Simulation summary

crystal & case & method & remark & transition level below conduction band (0/-1) [eV] & transition level below conduction band (-1/-2) [eV] & transition level above valence band (0/-2) [eV] & transition level above valence band (0/-1) [eV] & transition level above valence band (-1/-2) [eV] \\
\hline
O_i in a-InGaZnO₄ (quench rate 270 K/ps) & at a site where it rests at charge 0 as a peroxide ion, with O bonded to Zn at 2.02 Å, Ga at 2.06 Å, and O bonded to Ga at 1.98 Å, Zn at 2.03 Å & HSE06 (relaxed in HSE06) & a learned potential made the glass; not checked against measurements, and a related check on crystals missed; one site in one model; includes a lasting rearrangement of the glass & 1.11 & 1.39 & 1.43 & 1.57 & 1.29 \\